With r²SCAN+rVV10, we obtain for a shorted capacitor of monoclinic (P21/c) HfO2 (001) between Ta-ended TaN(111) electrodes (8 cation planes thick, clamped to the polar phase's lattice, twofold axis a along the polar phase's long axis, rock-salt TaN strained to fit the film, abrupt single-domain model, at the wider of its two interfaces) (remark: not checked against measurements; the film reconstructed here) a number of contacts per unit area between film O and electrode Ta atoms of 19.1 per nm², a minimum d(O–Ta) across the interface (film O, electrode Ta) of 2.07 angstrom, an average O–Ta contact length (O in the film, Ta in the electrode) of 2.22 angstrom, a number of contacts per unit area between film Hf and electrode Ta atoms of 29.3 per nm², a minimum d(Hf–Ta) across the interface (film Hf, electrode Ta) of 2.80 angstrom and an average Hf–Ta contact length (Hf in the film, Ta in the electrode) of 3.33 angstrom.